compound	symmetry	system	theory	remark	result
NbO4Ti	P-421m, tetragonal	-	MACE-MPA-0 (machine-learned potential)	-	atomic volume 11.5 Å³ per atom
O5TaV	Pmn21, orthorhombic	(100) surface plane, 5.6 Å film	PBE	-	surface energy per unit area 0.49 J/m^2
ordered HfSi0.5Ge0.5	Pmmm, orthorhombic	-	LDA	-	electronic density of states near the Fermi level (within about 0.4 eV) 0.486 states/eV per atom
C2SiTi	P3m1, trigonal	neutral C vacancy defect (Vac_{C}) (next to 3 Si and 1 Ti), under -1.5% of biaxial strain in the (0001) plane (on the ordered crystal's own axes), 32-atom cell	PBEsol	-	average outward breathing displacement of the defect's nearest neighbours -0.013 Å; largest atomic shift in the host crystal 0.200 Å
AlAsIn2Sb2	P3m1, trigonal	(11-20) surface plane, 6.6 Å film	PBEsol	-	ionization energy 4.90 eV
IrNiGe2	Pmn21	(100) surface, 3.6 Å film	SevenNet-l3i5 (machine-learned potential)	-	surface energy per unit area 0.84 J/m^2
ordered InP0.5Sb0.5	R3m, rhombohedral	(11-20) surface plane, 8.9 Å film	PBEsol	-	electron affinity (EA) 4.07 eV
CGeSiSn	R3m, rhombohedral	(11-20) surface plane, 7.4 Å film	WC	-	ionization energy 4.46 eV
Al2CTe	R3m	-	r2SCAN+D3(BJ)	-	harmonic average of the effective mass of holes over crystal directions 0.281 mₑ
orthorhombic tungsten diphosphide	-	neutral P vacancy defect (Vac_{P}) (5-fold site), 36-atom cell	PBEsol	-	electronic density of states near the Fermi level (within about 0.4 eV) 0.326 states/eV per atom
RuFe2Ni	P4/mmm	-	r2SCAN	-	magnetization M 1.87 μ_B/atom
Si2GeSn	R3m	-	LAK	-	electronic density of states near the Fermi level (within about 0.4 eV) 0.033 states/eV per atom
PbS4Se2Sn5	Amm2, orthorhombic	-	PBEsol	-	formation energy from the elements -0.46 eV per atom
Si4TiV	P2/c, monoclinic	(010) surface plane, 16.9 Å film	r2SCAN	doubtful: it includes the strain energy of another functional's geometry	surface energy per unit area 1.99 J/m^2
AlB2Ga2P5	R3m, rhombohedral	(11-20) surface plane, 7.2 Å film	PBE+D3(BJ)	-	calculated lowest direct band-gap energy E_dir 1.129 eV
ordered HfSe1.2Te0.8	P3m1, trigonal	substitutional In on the Hf site (In_{Hf}) (site 5 of 5), 20% In	r2SCAN+rVV10	-	electronic density of states near the Fermi level (within about 0.4 eV) 0.220 states/eV per atom